crystal, symmetry, system, experimental value, functional, result
Sr2Se3, P-1, -, -, r²SCAN, formation enthalpy -1.79 eV/atom
Zr3Ru2Cu, P4/mmm, lattice parameters set to Zr3Fe2Cu values, -, r²SCAN, mean nearest-neighbour distance 2.763 Å; mean bond length between the Ru site and its 8 nearest neighbours 2.764 Å
Cs4TaSb3N8, P-4, -, -, OFR2, direction-averaged hole mass m_h (harmonic mean) 1.196 m_0
Co2VSi2, I4/mmm, -, -, r²SCAN, mass density 6.168 g/cm³; mean nearest-neighbour distance 2.299 Å; a 3.541 Å; cell length c 9.664 Å; mean bond length between the V site and its 16 nearest neighbours 2.871 Å
As2S2Se, R-3m, "biaxial ε_∥ = -0.75%, (0001) plane", "unstrained As2S2Se (amorphous): optical gap = 1.79 eV (298 K, glass; edge at 15% transmission, 0.178 cm thick (absorption about 8 cm-1), optical transmission)", r²SCAN+D3(BJ), calculated band gap E_g 0.97 eV
Sc4SiGeTe2, P2/m, -, -, r²SCAN, V/N 23.3 Å^3/atom
CsRb3P2Br10, Pmm2, lattice parameters set to CsRb3P2Cl10 values, -, HSE06, calculated band gap E_g 2.99 eV
In4BP3As2, Imm2, -, -, HSE06, calculated band gap E_g 0.80 eV